Formula & Space group & System & Method & Remark & Result \\
\hline
trigonal Ga$_2$Al$_2$P$_3$Bi & P3m1, #156 & - & DFT (LDA) & - & electronic density of states near the Fermi level (within about 0.2 eV) 0.142 states/eV per atom \\
hexagonal YNi$_2$Al$_3$ & P6/mmm, #191 & - & hybrid DFT (HSE06) & without LO-TO splitting & top zone-centre optical mode 478 1/cm \\
cubic ZrIrAgIn & F-43m, #216 & on the lattice of ZrIrCuIn & DFT-PBEsol & - & frequency of the lowest Γ-point optical mode (negative values denote imaginary frequencies) 103.2 1/cm \\
tetragonal Cd$_4$SnSe$_5$ & I4/mmm, #139 & - & DFT-PBEsol & - & theoretical band-gap energy 0.00 eV \\